First-principles data

1. KRbCdFCl3 in Imm2: hybrid DFT (HSE06) (remark: doubtful: the cell and its end members may not have kept one structure) energy of mixing from Rb2CdFCl3 and K2CdFCl3 in the Immm structure 0.789 meV/atom